When the silicon-vacancy pair (Si_{Al}–V_{N}) in wurtzite AlN (space group P63mc, No. 186) (charge -1, spin 1/2, about Cs symmetry, nucleus: N with 4 Al at 1.86 to 1.93 Å, 3.52 Å from the atom with the most spin, mean of 2 alike) is calculated with r2SCAN on HSE06 geometries (remark: in a test radical the isotropic part was over 25% off the all-electron value), the a_iso(¹⁴N) is 28.1 MHz and the ¹⁴N anisotropic hyperfine constant b (A∥ = a + 2b) is 2.47 MHz.
When the magnesium-silicon pair (Mg_{B}–Si_{B}) in c-BN (charge +1, spin 1/2, about Cs symmetry, nucleus: N with 3 B at 1.53 to 1.54 Å and 1 Mg at 1.84 Å, with the most spin) is calculated with PBEsol on HSE06 geometries, the a_iso(¹⁴N) is 12.8 MHz, the ¹⁴N anisotropic hyperfine constant b (A∥ = a + 2b) is 15.4 MHz, the ¹⁴N nuclear quadrupole coupling constant is -0.80 MHz and the net spin within the atom's Voronoi cell is 0.276 electrons.